Relaxed structures from a DFT study of B on Al's site at the Al core of the 30° Shockley partial in AlAs (F-43m)

They can include metastable forms and reference structures, such as a clean host or a free molecule. Learned potentials proposed many of the starting structures, and made any amorphous part.

The defect in the dipole's cell (Al287As288B, charge +2), relaxed in r2SCAN:
576
Lattice="21.4726 -19.6914 0.9582 20.3661 19.6914 -0.876 0 0 16.0645" pbc="T T T"
As 12.512 9.418 -0.379
Al 14.847 10.232 -0.259
Al 28.773 10.225 -0.312
As 17.215 6.145 -0.206
As 24.186 6.134 -0.173
Al 19.539 6.955 -0.173
Al 26.491 6.956 -0.231
As 19.512 9.412 -0.191
As 26.465 9.406 -0.235
Al 21.832 10.225 -0.185
As 14.872 12.703 -0.239
As 21.833 12.684 -0.153
Al 17.208 13.511 -0.163
Al 24.147 13.499 -0.182
As 21.947 2.856 -0.088
Al 17.285 3.689 -0.136
Al 24.251 3.681 -0.115
As 17.266 15.976 -0.076
As 24.168 15.957 -0.107
Al 19.604 16.805 -0.051
Al 15.241 0.416 0.041
Al 22.086 0.402 0.042
As 12.995 -0.463 0.127
Al 26.935 -2.859 0.235
As 31.667 -3.618 0.35
Al 13.018 -2.926 0.279
As 29.338 -6.955 0.381
Al 10.746 -6.311 0.462
Al 31.664 -6.111 0.47
As 10.781 -3.9 0.468
As 8.406 -7.025 0.592
Al 6.102 -2.905 0.706
Al 33.976 -2.815 0.788
As 6.144 -0.431 0.845
Al 3.904 0.442 0.95
As 41.246 -0.42 1.06
Al 38.95 0.422 1.12
As 34.005 -0.288 1.164
As 4.234 2.884 1.201
Al 6.597 3.683 1.269
Al 34.564 3.718 1.43
As 6.654 6.145 1.371
As 34.569 6.164 1.495
B 32.262 0.701 1.589
As 32.289 2.741 1.64
Al 9 6.93 1.554
Al 11.347 10.257 1.607
As 11.44 2.817 1.664
As 13.706 6.139 1.708
Al 29.962 6.988 1.66
As 29.948 9.432 1.678
As 9.595 -0.617 1.753
Al 13.764 3.678 1.784
Al 27.694 3.71 1.821
As 20.705 6.136 1.843
As 27.661 6.157 1.774
Al 16.036 6.957 1.789
Al 23.019 6.953 1.833
As 16.019 9.42 1.761
As 22.991 9.408 1.82
Al 18.348 10.23 1.815
Al 25.304 10.221 1.78
As 18.362 12.692 1.846
As 25.298 12.675 1.81
As 18.459 2.863 1.894
As 25.415 2.858 1.9
Al 20.773 3.68 1.906
Al 20.687 13.509 1.865
As 20.736 15.97 1.947
Al 23.058 16.803 1.928
As 30.494 -0.267 2.003
Al 25.594 0.408 2.024
As 16.312 -0.415 2.103
As 23.289 -0.419 2.052
Al 11.786 0.402 2.054
Al 18.615 0.41 2.058
As 18.761 -16.81 2.197
Al 21.084 -15.978 2.161
As 21.149 -13.519 2.241
As 21.093 -3.689 2.184
Al 16.443 -2.872 2.21
Al 23.41 -2.874 2.189
Al 16.525 -12.703 2.295
Al 23.476 -12.698 2.251
As 16.527 -10.248 2.326
As 23.504 -10.233 2.281
Al 18.846 -9.424 2.281
Al 25.834 -9.414 2.326
As 18.827 -6.966 2.267
As 25.843 -6.941 2.299
Al 14.185 -6.167 2.347
Al 21.146 -6.147 2.251
As 14.144 -3.708 2.307
As 28.176 -3.621 2.278
Al 30.524 -2.788 2.322
Al 28.176 -6.112 2.367
Al 9.565 -3.018 2.393
As 30.496 -10.28 2.468
Al 11.898 -9.453 2.459
As 11.884 -7.008 2.493
As 32.837 -6.947 2.511
Al 7.242 -6.211 2.609
Al 35.172 -6.142 2.705
As 7.255 -3.76 2.664
Al 7.496 0.412 2.732
As 35.209 -3.654 2.776
Al 37.573 -2.878 2.885
As 2.829 -0.424 2.966
Al 0.539 0.422 3.02
As 37.698 -0.408 3.077
Al 35.42 0.493 3.153
As 7.818 2.821 3.263
As 35.668 2.917 3.438
Al 33.442 6.986 3.526
Al 10.189 3.588 3.605
Al 31.105 3.721 3.634
As 10.182 6.073 3.59
As 31.136 6.162 3.635
As 12.512 9.416 3.639
Al 12.511 6.936 3.694
Al 28.781 10.239 3.694
As 14.945 2.856 3.832
As 28.842 2.898 3.84
As 17.21 6.136 3.811
As 24.188 6.139 3.84
Al 19.535 6.952 3.845
Al 26.491 6.967 3.785
As 19.513 9.411 3.825
As 26.47 9.419 3.779
Al 14.843 10.242 3.753
Al 21.834 10.228 3.832
As 14.859 12.719 3.769
Al 17.198 13.516 3.85
Al 24.162 13.509 3.834
As 21.948 2.858 3.923
Al 17.275 3.677 3.884
Al 24.247 3.686 3.899
As 21.844 12.689 3.862
As 17.245 15.982 3.933
As 24.215 15.973 3.907
As 26.794 -0.414 4.041
Al 22.104 0.405 4.04
Al 29.078 0.474 3.967
Al 19.583 16.805 3.961
As 19.807 -0.418 4.057
Al 15.087 0.408 4.078
As 22.221 -16.81 4.163
Al 17.63 -15.968 4.217
Al 24.555 -15.982 4.174
As 17.614 -3.697 4.213
As 24.603 -3.685 4.216
Al 19.92 -2.874 4.181
As 12.749 -0.43 4.19
As 17.671 -13.514 4.293
As 24.627 -13.522 4.262
Al 19.993 -12.694 4.255
Al 26.962 -12.711 4.327
As 20.007 -10.236 4.287
As 26.996 -10.243 4.346
Al 15.378 -9.432 4.345
Al 22.331 -9.419 4.284
As 15.357 -6.98 4.338
As 22.32 -6.959 4.266
Al 17.666 -6.153 4.276
Al 24.645 -6.147 4.291
Al 12.96 -2.884 4.299
Al 26.927 -2.87 4.25
As 13.07 -10.268 4.432
As 29.344 -6.95 4.402
As 31.704 -3.611 4.405
Al 29.33 -9.433 4.451
Al 10.691 -6.15 4.484
Al 31.673 -6.111 4.494
As 10.647 -3.661 4.497
As 8.398 -7.001 4.603
Al 6.174 -2.903 4.717
Al 34.06 -2.886 4.816
As 6.428 -0.436 4.812
Al 4.087 0.411 4.936
As 41.17 -0.419 5.067
Al 38.874 0.425 5.124
As 34.315 -0.421 5.163
As 4.264 2.868 5.208
Al 6.614 3.672 5.268
As 6.662 6.138 5.375
Al 34.591 3.787 5.484
As 34.591 6.22 5.53
Al 9.004 6.929 5.562
Al 11.346 10.255 5.625
Al 32.258 0.664 5.667
As 11.397 2.787 5.705
As 32.267 3.042 5.674
As 13.695 6.12 5.728
Al 29.959 6.983 5.663
As 29.947 9.428 5.677
Al 13.742 3.653 5.811
As 27.657 6.158 5.786
Al 16.028 6.949 5.803
As 16.014 9.416 5.771
As 22.99 9.405 5.836
Al 18.345 10.228 5.828
Al 25.303 10.217 5.798
As 25.293 12.669 5.831
As 18.464 2.862 5.907
As 25.403 2.859 5.913
Al 20.778 3.679 5.922
Al 27.68 3.712 5.856
As 20.708 6.135 5.859
Al 23.021 6.95 5.85
As 18.36 12.692 5.854
Al 20.686 13.51 5.875
As 20.737 15.973 5.949
Al 23.06 16.808 5.927
Al 18.629 0.409 6.04
Al 25.564 0.408 6.029
As 16.332 -0.422 6.055
As 23.265 -0.422 6.06
As 30.173 -0.419 6.051
As 18.739 -16.813 6.213
Al 21.067 -15.981 6.177
As 21.088 -3.69 6.203
Al 16.443 -2.877 6.208
Al 23.404 -2.877 6.204
As 21.137 -13.523 6.256
Al 16.542 -12.676 6.321
Al 23.464 -12.701 6.268
As 16.535 -10.227 6.349
As 23.492 -10.24 6.296
Al 18.852 -9.415 6.301
Al 25.821 -9.431 6.344
As 18.828 -6.96 6.288
As 25.819 -6.966 6.316
Al 14.189 -6.173 6.346
Al 21.145 -6.147 6.269
As 14.145 -3.717 6.282
As 28.116 -3.683 6.3
Al 11.659 0.388 6.273
Al 11.897 -9.459 6.439
As 11.886 -7.015 6.436
Al 28.148 -6.154 6.39
Al 30.45 -2.878 6.362
As 30.496 -10.282 6.481
As 32.838 -6.953 6.534
Al 7.237 -6.223 6.636
Al 9.538 -3.015 6.63
Al 35.176 -6.159 6.74
As 7.232 -3.777 6.718
As 35.222 -3.686 6.839
Al 37.579 -2.884 6.917
As 2.848 -0.415 6.907
Al 0.547 0.421 6.98
Al 7.364 0.435 6.955
As 37.733 -0.419 7.135
As 9.539 -0.608 7.254
Al 35.454 0.451 7.261
As 7.779 2.855 7.3
As 35.662 2.9 7.466
Al 10.165 3.605 7.635
As 10.172 6.084 7.609
Al 33.429 7.024 7.559
Al 31.08 3.804 7.714
As 31.11 6.234 7.672
Al 12.507 6.938 7.71
As 12.512 9.415 7.656
Al 28.776 10.22 7.706
As 14.969 2.858 7.846
As 17.216 6.146 7.826
Al 26.493 6.956 7.809
As 19.511 9.414 7.841
As 26.467 9.406 7.796
Al 14.847 10.23 7.772
Al 21.832 10.226 7.848
As 14.872 12.699 7.791
As 21.945 2.854 7.944
As 28.836 2.89 7.852
Al 17.287 3.689 7.896
Al 24.248 3.677 7.926
As 24.188 6.131 7.858
Al 19.54 6.955 7.86
As 21.831 12.685 7.879
Al 17.207 13.51 7.867
Al 24.146 13.499 7.85
As 24.165 15.957 7.924
Al 28.952 0.447 8.015
As 17.268 15.973 7.952
Al 19.604 16.806 7.977
As 19.775 -0.415 8.078
As 26.69 -0.427 8.06
Al 15.244 0.415 8.073
Al 22.085 0.4 8.06
As 22.222 -16.813 8.167
Al 17.615 -15.975 8.242
Al 24.559 -15.988 8.177
As 17.597 -3.687 8.231
As 24.58 -3.698 8.233
Al 19.908 -2.87 8.197
As 12.997 -0.462 8.159
As 17.672 -13.519 8.313
As 24.627 -13.529 8.269
Al 19.991 -12.699 8.275
Al 26.965 -12.726 8.337
As 20.006 -10.241 8.304
Al 22.327 -9.427 8.303
As 22.311 -6.968 8.283
Al 24.633 -6.158 8.309
Al 17.658 -6.144 8.294
Al 13.019 -2.926 8.31
Al 26.898 -2.878 8.273
As 26.994 -10.257 8.36
Al 15.37 -9.415 8.366
As 15.343 -6.962 8.358
As 29.338 -6.964 8.42
As 31.693 -3.62 8.426
As 13.052 -10.221 8.454
Al 29.328 -9.444 8.468
Al 10.747 -6.311 8.491
Al 31.667 -6.112 8.514
As 10.782 -3.9 8.498
As 8.408 -7.029 8.615
Al 6.101 -2.907 8.738
Al 34.045 -2.827 8.846
As 6.14 -0.433 8.876
Al 3.898 0.44 8.98
As 41.253 -0.42 9.077
Al 38.957 0.418 9.137
As 34.186 -0.37 9.206
As 4.232 2.882 9.232
Al 6.595 3.681 9.301
As 6.652 6.142 9.404
Al 34.543 3.769 9.502
As 34.589 6.209 9.539
Al 8.998 6.926 9.586
Al 11.344 10.253 9.642
As 11.44 2.816 9.696
As 32.237 3.026 9.671
As 13.706 6.137 9.741
Al 29.947 7.02 9.701
As 29.942 9.458 9.708
As 9.594 -0.618 9.786
Al 13.764 3.677 9.817
As 27.661 6.15 9.81
Al 16.037 6.957 9.821
As 16.018 9.42 9.794
Al 18.347 10.231 9.847
Al 25.308 10.22 9.814
As 25.299 12.674 9.842
As 18.462 2.863 9.928
As 25.416 2.858 9.939
Al 20.778 3.677 9.943
Al 27.707 3.696 9.886
As 20.709 6.134 9.876
Al 23.025 6.949 9.869
As 22.994 9.406 9.852
As 18.36 12.694 9.879
Al 20.685 13.511 9.897
As 30.078 -0.437 9.99
As 20.732 15.972 9.98
Al 23.055 16.803 9.96
As 16.319 -0.413 10.136
As 23.249 -0.426 10.085
Al 11.786 0.401 10.086
Al 18.625 0.41 10.092
Al 25.542 0.404 10.069
As 18.754 -16.815 10.225
Al 21.075 -15.985 10.191
As 21.081 -3.693 10.215
Al 16.446 -2.87 10.243
Al 23.394 -2.88 10.222
As 21.143 -13.527 10.272
Al 16.535 -12.679 10.334
Al 23.468 -12.71 10.283
As 23.49 -10.25 10.313
Al 18.85 -9.417 10.315
As 18.825 -6.962 10.299
As 25.809 -6.977 10.331
Al 21.141 -6.149 10.284
As 14.146 -3.704 10.339
As 28.092 -3.7 10.313
Al 32.205 0.674 10.325
As 16.535 -10.229 10.36
Al 25.818 -9.439 10.358
Al 14.187 -6.161 10.38
Al 28.135 -6.163 10.403
Al 9.565 -3.02 10.425
Al 30.408 -2.849 10.352
As 30.494 -10.285 10.501
Al 11.897 -9.443 10.495
As 11.885 -6.999 10.525
As 32.839 -6.956 10.549
Al 7.245 -6.218 10.639
Al 35.18 -6.164 10.749
As 7.255 -3.765 10.695
As 35.236 -3.697 10.831
Al 7.492 0.41 10.764
Al 37.59 -2.887 10.927
As 2.823 -0.424 10.998
As 37.8 -0.429 11.124
Al 0.531 0.42 11.052
Al 35.51 0.388 11.206
As 7.816 2.82 11.295
As 35.666 2.862 11.457
Al 10.187 3.586 11.637
As 10.18 6.071 11.623
Al 33.436 7.01 11.566
Al 31.137 3.832 11.714
As 31.109 6.258 11.697
Al 12.51 6.934 11.726
As 12.512 9.413 11.673
Al 28.784 10.238 11.739
As 17.211 6.136 11.844
Al 26.5 6.965 11.823
As 26.473 9.417 11.814
Al 14.844 10.236 11.792
As 14.862 12.708 11.816
As 14.946 2.856 11.865
As 28.891 2.86 11.87
Al 17.277 3.677 11.916
Al 24.257 3.68 11.942
As 24.195 6.136 11.877
Al 19.537 6.951 11.876
As 19.513 9.411 11.857
Al 21.835 10.228 11.863
As 21.844 12.69 11.894
Al 17.198 13.511 11.89
Al 24.163 13.509 11.866
As 24.214 15.974 11.939
Al 28.986 0.387 12.032
As 21.954 2.858 11.963
As 17.249 15.975 11.981
Al 19.584 16.803 12.001
As 19.812 -0.417 12.1
As 26.695 -0.427 12.099
Al 15.091 0.408 12.11
Al 22.111 0.405 12.093
As 22.217 -16.813 12.192
Al 17.606 -15.985 12.248
Al 24.552 -15.986 12.206
As 17.616 -3.693 12.248
Al 19.922 -2.872 12.218
As 12.752 -0.429 12.222
As 17.673 -13.525 12.323
As 24.625 -13.526 12.295
Al 19.99 -12.702 12.288
As 20.004 -10.242 12.32
Al 22.325 -9.427 12.318
As 22.308 -6.968 12.3
Al 24.63 -6.16 12.325
Al 17.669 -6.148 12.31
As 24.573 -3.701 12.25
Al 12.961 -2.883 12.332
Al 26.889 -2.877 12.285
Al 26.96 -12.714 12.361
As 26.994 -10.248 12.379
Al 15.382 -9.421 12.38
As 15.36 -6.97 12.372
As 29.343 -6.956 12.431
As 31.701 -3.597 12.413
As 13.075 -10.246 12.469
Al 29.329 -9.436 12.485
Al 10.692 -6.148 12.519
Al 31.669 -6.093 12.519
As 10.647 -3.659 12.53
As 8.399 -7.002 12.641
Al 6.174 -2.906 12.749
Al 34.075 -2.861 12.84
As 6.425 -0.438 12.844
Al 32.277 0.663 12.927
Al 4.082 0.41 12.97
As 41.19 -0.423 13.119
As 34.409 -0.445 13.248
Al 38.897 0.417 13.183
As 4.262 2.867 13.24
Al 6.613 3.672 13.301
As 6.662 6.138 13.409
Al 34.575 3.774 13.481
As 34.601 6.212 13.55
Al 9.003 6.93 13.595
As 11.396 2.786 13.737
As 32.296 2.989 13.682
Al 29.961 6.993 13.733
As 29.947 9.438 13.737
Al 11.345 10.259 13.654
Al 13.741 3.652 13.843
As 13.695 6.119 13.761
As 27.665 6.15 13.825
Al 16.028 6.947 13.836
As 16.016 9.412 13.808
Al 25.304 10.218 13.83
As 18.465 2.863 13.941
Al 27.718 3.697 13.855
As 20.708 6.135 13.891
Al 23.022 6.95 13.881
As 22.991 9.405 13.868
Al 18.346 10.226 13.862
As 18.363 12.689 13.891
As 25.294 12.67 13.863
Al 20.688 13.509 13.909
As 30.293 -0.365 14.022
As 25.428 2.858 13.957
Al 20.779 3.679 13.956
As 20.739 15.971 13.987
Al 23.061 16.808 13.962
As 16.333 -0.421 14.09
As 23.278 -0.419 14.127
Al 18.63 0.41 14.078
Al 25.583 0.407 14.109
As 18.745 -16.816 14.24
Al 21.068 -15.983 14.209
As 21.09 -3.687 14.242
Al 16.444 -2.876 14.243
Al 23.406 -2.874 14.246
As 21.139 -13.524 14.29
Al 16.544 -12.676 14.345
Al 23.464 -12.7 14.301
As 23.493 -10.24 14.329
Al 18.854 -9.413 14.334
As 18.83 -6.958 14.322
As 25.82 -6.963 14.346
Al 21.147 -6.145 14.305
As 14.146 -3.715 14.317
As 28.119 -3.675 14.316
Al 30.434 -2.806 14.337
Al 11.659 0.388 14.304
As 16.539 -10.226 14.381
Al 25.822 -9.428 14.375
Al 14.19 -6.17 14.381
Al 28.148 -6.143 14.411
As 30.496 -10.281 14.515
Al 11.897 -9.454 14.477
As 11.886 -7.01 14.473
As 32.836 -6.948 14.559
Al 7.238 -6.223 14.672
Al 9.538 -3.015 14.663
Al 35.172 -6.152 14.78
As 7.232 -3.777 14.751
As 35.212 -3.675 14.881
As 2.852 -0.415 14.947
Al 37.571 -2.88 14.957
Al 0.553 0.421 15.027
Al 7.364 0.435 14.987
As 37.732 -0.418 15.204
As 9.539 -0.608 15.285
Al 35.449 0.468 15.273
As 7.779 2.855 15.332
As 35.683 2.904 15.467
As 10.173 6.086 15.641
Al 33.436 7.01 15.573
Al 10.165 3.606 15.667
Al 31.143 3.718 15.698
As 31.14 6.167 15.724
Al 12.507 6.939 15.742
As 14.967 2.858 15.878
As 28.871 2.9 15.886
Al 29.128 0.475 16.004
As 19.776 -0.414 16.119
As 26.829 -0.403 16.124
As 22.225 -16.811 16.202
Al 24.561 -15.986 16.211
Al 19.909 -2.869 16.234
Al 17.634 -15.973 16.268
As 17.677 -13.518 16.341
As 24.629 -13.525 16.302
Al 19.995 -12.695 16.307
As 20.012 -10.237 16.337
Al 22.334 -9.418 16.336
As 22.325 -6.958 16.317
Al 17.657 -6.146 16.327
Al 24.649 -6.142 16.342
As 17.598 -3.689 16.266
As 24.61 -3.68 16.269
Al 26.966 -12.721 16.371
As 26.996 -10.251 16.393
Al 15.37 -9.422 16.396
As 15.344 -6.967 16.392
As 13.054 -10.233 16.486
Al 29.328 -9.437 16.5
